First-principles data

r²SCAN+rVV10 gives antipolar orthorhombic (Pbca) ZrO₂ where Al occupies 6.25% of the cation sites and the O sublattice has 1.56% compensating and 1.56% uncompensated vacancies (zero external stress, random alloy modelled by one Zr₃₀Al₂O₆₂ SQS) an effective coordination number of Al of 4.9, a mean bond distance of Al to its bonded neighbours of 1.905 Å, an effective coordination number of Zr of 6.6, a mean bond distance of Zr to its bonded neighbours of 2.142 Å, an effective coordination number of O of 3.3 and a mean bond distance of O to its bonded neighbours of 2.122 Å.
B3LYP-D4/C-PCM predicts that the aqueous cleavage of the Si-N bond of Si(NH2)2F-NHSiH3 (a cluster model of silicon nitride) by H3PO4 (4 further explicit waters, etchant at 1 mol/L, associative path) (remark: this method missed its lab check; probably overstates the barrier, as another protonated group would leave first; ωB97M-V's Si-N barriers are far below those from measured etch rates) has a Gibbs free energy increase at 25 °C between the two points that define the ωB97M-V barrier of 35.2 kJ/mol.
detailed balance with unit sticking on optB88-vdW//rev-vdW-DF2 predicts that MoI4 adsorbed on Mo/Si-terminated tetragonal MoSi2(110) (remark: the same calculation in rev-vdW-DF2 missed its lab check on binding energies) has a common logarithm of the desorption rate coefficient k_des in s⁻¹ at 200 °C of -42.9, a common logarithm of the desorption rate coefficient k_des in s⁻¹ at 300 °C of -32.2 and a common logarithm of the desorption rate coefficient k_des in s⁻¹ at 400 °C of -24.6.
r²SCAN-D4//ωB97X-D3(BJ) gives the gas-phase dissociative electron attachment e⁻ + [CuCl]2 → CuCl⁻ + CuCl (remark: not checked against measurements) a thermochemical reaction threshold ΔE(0 K) of 0.81 eV.
ωB97X-D3(BJ) predicts that gaseous GeMe3(OCH2CF3)⁺ (doublet, cation of: trimethyl(2,2,2-trifluoroethoxy)germane) has a shortest Ge–C bond length (central atom to ligand) of 1.916 Å, a longest Ge(center)–C(ligand) distance of 2.266 Å, a d(Ge–O) of 1.745 Å, a minimum C-Ge-C angle of 97 degrees, a largest C–Ge–C bond angle of 126 degrees and a narrowest C–Ge–O angle of 98 degrees.
transition-state theory on HSE06-D3(BJ)//r²SCAN+rVV10 gives the reaction [C6H13S]* + HfCl4 → Cl* + [C6H13S]HfCl3 at a full inhibitor layer of hexanethiol (bound by HexSH + OH* → C6H13S* + H2O; 4.2 per nm²), less one molecule per cell, on a-HfO₂ with an OH site density of 6.7 sites/nm² (A = 1.19 nm², P = 10 Pa) (remark: not checked against measurements; a lower path may exist; from a constrained structure, not a true saddle; one patch of a glass that a learned potential made; the products lie above the transition state; the top may be a constrained point on the way into the layer; with estimated vibrations) a log10 of the forward rate constant from the adsorbed state (s⁻¹) at 250 °C of -1.2.
rev-vdW-DF2 gives cyclo[CCHCHCHCHCH] adsorbed on Mo(321) precovered with 7.2 C per nm² (surface cell area 1.11 nm²) (remark: the surface itself rearranges; the layer rearranges into a higher form than its reference, and a lower one may exist) a d(C_ads–Mo_surf), shortest of 2.13 Å, a d(H_ads–Mo_surf), shortest of 2.07 Å and a longest intra-adsorbate C-C bond length of 1.49 Å.
optB88-vdW//rev-vdW-DF2 predicts that the elementary step Al(C₂H₅)Cl₂* + * → AlCl₂* + C₂H₅* on Al-terminated Al₃Ti(110) (remark: this method puts whole depositions too far uphill) has an energy of reaction with all species adsorbed separately of 0.34 eV.
r²SCAN ΔSCF on r²SCAN+rVV10 geometries gives a surface Zr atom (bonded to 6 O and H, and to Si of the adsorbate; 1.3 Å below the adsorbate-free surface's top heavy atom) beside reacted Si2H6 (split into SiH3 (on O) and SiH3 (on Zr)) on bare monoclinic ZrO2(-111) (coverage 0.75 per nm²) (remark: its lab check passed, but had no case like this; its calibration, in a metal, may not carry over; other products may be lower; less sure, as electrons probably drifted into a level that the hole pulls down; less sure for a transition metal in a compound) a Zr 3d5/2 binding energy (referenced to the vacuum level of the adsorbate-free surface, calibrated to one measured line) of 186.71 eV.
rev-vdW-DF2 gives tBuCOOH adsorbed on bare Cu(111) (intact molecule, surface coverage 1.14 nm^-2) (remark: the same calculation in r2SCAN+rVV10 missed its lab check) an adsorption energy, defined as E(adsorbate/surface) − E(surface) − E(free adsorbate) of -0.62 eV.
rev-vdW-DF2 predicts that the saddle-point configuration for an inward C hop at the Ta(110) surface (between the most stable adsorbed and absorbed (≤ 2.15 Å deep) states of C, at 1.6 atoms/nm²) has a largest host-lattice atomic displacement u_max of 0.36 Å and a host-lattice strain energy of 0.81 eV.
r²SCAN gives Fe at an interstitial site (Feᵢ) in β-gallium sesquioxide (in the lowest-lying minimum on its diffusion path) (remark: a rival form or path lies close; the supercell may bias an open shell's anisotropy; not checked against measurements) a lowest diagonal component of the elastic dipole tensor in its principal axes, for charge state +3 and a Fermi level at the valence band edge (positive if it swells the crystal) of 13.9 eV, a median eigenvalue of Pij for q = +3 and EF = Ev (positive = lattice expansion) of 18.6 eV and a P1 in the +3 charge state for EF = Ev (elastic dipole principal values ordered P1 ≥ P2 ≥ P3, positive for dilatation of the crystal) of 23.0 eV.
r²SCAN on r²SCAN+rVV10 geometries predicts that a C atom (in C6H16HfN2; bonded to 3 H and N; one of 2 alike) of the adsorbed product of the step O-H* + O-Hf(NEtMe)3* → (O)2Hf(NEtMe)2* + HNEtMe (earlier: Hf(NEtMe)4 binds at O-H and loses NEtMe as HNEtMe) on hydroxyl-terminated hexagonal La₂O₃(0001) with a surface OH density of 10.0 nm⁻² (adsorbed at an areal density of 0.83/nm²) (remark: one of several forms of this termination; the surface is metastable, as it has a lower form; the product may have lower forms) has a Bader charge on C in the ground state of 0.34 e and a range of initial-state C 1s core-level shifts among like atoms (max − min) of 0.25 eV.
LAK on r²SCAN geometries gives an O atom (bonded to 3 In; 2.62 Å from the defect) at an O vacancy holding one H (charge +1; as H on metal; the missing O was bonded to 2 In and 2 Ga; nearest metals Ga at 1.8 Å, Ga at 2.1 Å, In at 2.5 Å, In at 2.5 Å and Zn at 3.2 Å) in amorphous mixed oxide of indium, gallium and zinc in the atomic proportions 4:2:3 (remark: such values missed their lab check; a learned potential made the glass) a C_Q(¹⁷O) of 5.25 MHz.
r²SCAN+rVV10 gives planar-constrained hexagonal h-AlN with 25% of the cations replaced by B (zero external stress, random alloy modelled by one Al₃₆B₁₂N₄₈ SQS) an effective coordination number of Al of 3.7, a mean bond distance of Al to its bonded neighbours of 1.873 Å, an effective coordination number of B of 2.9, a mean bond distance of B to its bonded neighbours of 1.508 Å, an effective coordination number of N of 2.6 and a mean bond distance of N to its bonded neighbours of 1.685 Å.
r²SCAN predicts that a Ga atom (neighbours O at 1.80, 1.84, 1.87 and 1.90 Å; nearest metal Zn at 2.69 Å; 2.67 Å from the defect) at an O vacancy holding two H (charge +1; as two H on metals; the missing O was bonded to 2 Ga and 1 Zn; nearest metals Ga at 1.7 Å, Zn at 1.8 Å, Ga at 2.9 Å, Zn at 3.5 Å and Zn at 3.5 Å) in amorphous Ga-Zn oxide (Ga:Zn = 1:5) (remark: a learned potential made the glass; this method's Ga and In couplings were 30 to 70% too small in two measured radicals; the isotropic part lacks core polarization; this form is never the stable one in HSE06) has a ⁶⁹Ga isotropic hyperfine coupling constant of -33.2 MHz, a smallest-magnitude ⁶⁹Ga A-tensor principal value of -32.8 MHz, an intermediate-magnitude ⁶⁹Ga A-tensor principal component of -33.2 MHz and a principal ⁶⁹Ga HFCC (largest in magnitude) of -33.7 MHz.